ZnGaGeN$_{3}$ in C222$_{1}$ by r²SCAN → rigidity modulus 107 GPa, Young modulus 270 GPa
KAgTe (10$\bar{1}$0) in P6$_{3}$/mmc by r2SCAN+rVV10 → surface energy per unit area 0.5 J/m²
gallium(II) oxide in Pnnm, temperature: 300 by r²SCAN → highest principal lattice thermal conductivity (LTC) at room temperature from an r2SCAN phonon BTE calculation 29.48 W/m·K, isotope-pure κ$_{ph}$ at room temperature, averaged over directions (BTE, r2SCAN) 21.87 W/m·K, Γ$_{4ph}$/Γ$_{total}$ of heat-carrying phonons at room temperature (r2SCAN, BTE) 11.4 %, mean free path above which phonons carry half of the heat at room temperature (Boltzmann transport, r²SCAN) 42.3 nm, lattice thermal conductivity along the a axis at room temperature from the Boltzmann transport equation with r2SCAN 22.26 W/m·K, lattice thermal conductivity along the b axis at room temperature (BTE, r2SCAN) 12.84 W/m·K
Cu$_{10}$Si$_{3}$ (100) in P$\bar{4}$3m by r²SCAN → surface energy per unit area 1.4 J/m²